Simulation summary

Hf2ON2 (space group P1), copper interstitial by the study of a defect (r2SCAN, against HSE06's band edges) -> defect formation energy E_f (E_F at midgap, most favorable chemical potentials) 2.03 eV, interstitial formation energy at mid-gap (elemental reference) 2.03 eV
(311) Pt2LaLi3 surface (space group C2/m) by r²SCAN -> workfunction 3.31 eV
Sn8PdSr7F48 (space group Fm-3m) by r2SCAN0 (remark: the magnetic order is undecided) -> net spin moment 0.03 μB/atom
olivine-type SnMg2Se4 by r2SCANh -> formation enthalpy -1.05 eV/atom
ZnMgK2F6 (space group P4/mmm) by DD-r2SCANH with spin-orbit coupling -> energy by which the lowest direct gap exceeds the band gap with the DD-r2SCANH functional 0.58 eV
ZnNaAs (space group P4/nmm) by HSE06 -> net spin moment 0.00 μB/atom
Sb4As2Se3 (space group P-3m1) by rev-vdW-DF2 -> cell volume per atom 26.1 A^3/atom
Ga5Sc3O12 (space group Ia-3d) by HSE06 -> net spin moment 0.00 μB/atom
Cu2SrO2 (space group I41/amd) by HSEsol -> cell volume per atom 14.2 A^3/atom
Dion–Jacobson phase Nb3Sr2CsO10 by HSE06 -> computed E_g 2.89 eV
Ta4Nb4Ru (space group I4/mmm) by r2SCAN+rVV10 -> cell volume per atom 17.2 A^3/atom
Hf6CoAl2 (space group P-62m) by r²SCAN -> cell volume per atom 19.4 A^3/atom